DFT results

compound & case & functional & remark & Zr 3d5/2 binding energy (referenced to the vacuum level of the adsorbate-free surface, calibrated to one measured line) [eV] \\
\hline
hydroxylated monoclinic HfO2(001), with 7.6 bridging OH per nm² & Zr atom (in C8H26N4Zr; bonded to 4 N, and to 2 O of the surface) of reacted Zr(NMe2)4 (turned into C8H26N4Zr (with H2 from the slab, on O)), coverage 0.95 per nm² & PBEsol ΔSCF on r²SCAN+rVV10 geometries & its lab check passed, but had no case like this; its calibration, in a metal, may not carry over; other products may be lower; less sure for a transition metal in a compound & 186.04 \\
OH-terminated m-ZrO$_2$($\bar{1}$11) (4.5 bridging OH nm⁻²) & surface Zr atom (bonded to 6 O, and to O of the adsorbate; 1.6 Å below the adsorbate-free surface's top heavy atom) beside adsorbed atomic O, coverage 0.75 per nm² & PBEsol ΔSCF on r²SCAN+rVV10 geometries & its lab check passed, but had no case like this; its calibration, in a metal, may not carry over; a bond of the surface opens; less sure for a transition metal in a compound & 185.73 \\